Simulation summary

reaction Ni(acac)2* + H* → Ni(acac)* + Hacac* on Ni/Si-terminated NiSi(010) (axes b < a < c), Hacac: acetylacetone (enol), acac: acetylacetonate; rev-vdW-DF2 (remark: this method puts whole depositions too far uphill); energy change of the surface reaction, each species adsorbed on its own -0.47 eV
non-crystalline GeSe2, reaction Ge-Se + NH3 → Ge-NH2 + H-Se of one molecule with one Ge-Se bond, one scissile bond of 2.4 Å selected for a low-lying transition state, with 4 Se around the target Ge and 2 Ge around the leaving Se, whose other bond is at 79° to it; r2SCAN on r2SCAN+rVV10 geometries (remark: the same calculation in r2SCAN+rVV10 missed its lab check on reaction energies; a learned potential made the glass); ΔrE relative to the infinitely separated molecule and glass, negative if exoergic 0.39 eV
CC(O)O* dissociation into CO2* and C* on Ir(100); rev-vdW-DF2 (remark: not checked against measurements); energy change of the surface reaction, each species adsorbed on its own -0.49 eV
the reaction H2* → 2 H* on Al/Rh-terminated RhAl(110) precovered with 8.9 CH3 per nm², 1.01 nm² cell; r2SCAN+rVV10//rev-vdW-DF2 (remark: not checked against measurements); energy change of the surface reaction, each species adsorbed on its own -0.47 eV
reaction TiCp2* → Ti(cyclo[CCHCHCHCH])(Cp)* + H* on Si-terminated TiSi(210) (axes b < c < a); optB88-vdW//rev-vdW-DF2 (remark: this method puts whole depositions too far uphill; the surface itself rearranges; an adsorbate's ring lies on the surface, and has nearly left its metal); energy change of the surface reaction, each species adsorbed on its own -0.27 eV
CuCl(110), ligand transfer Cl* + Sn(acac)2 → acac* + SnCl(acac), which hands acac to a top Cu atom (originally bonded to 3 Cl), 1.60 nm² cell; rev-vdW-DF2//r2SCAN+rVV10 (remark: not checked against measurements; the product has a lower form; the whole slab distorted, so it may not be the real surface); reaction energy from the separated reactants to the separated products 0.86 eV; E_des(product) 1.21 eV
non-crystalline Y2O3, reaction Y-O + HCl → Y-Cl + H-O of one molecule with one Y-O bond, search over bonds of this kind, lowest result; r2SCAN on r2SCAN+rVV10 geometries (remark: the same calculation in r2SCAN+rVV10 missed its lab check on reaction energies; a learned potential made the glass; the search is unsure in glasses with a metal; the attacked bond doesn't fully break; includes a lasting rearrangement of the glass; includes a settling of the glass itself); ΔrE relative to the infinitely separated molecule and glass, negative if exoergic -1.93 eV
CH3NH2* dissociating to CH3* + NH2* on Mo/Si-terminated tetragonal MoSi2 (110); r2SCAN+rVV10//rev-vdW-DF2 (remark: not checked against measurements); energy change of the surface reaction, each species adsorbed on its own -0.19 eV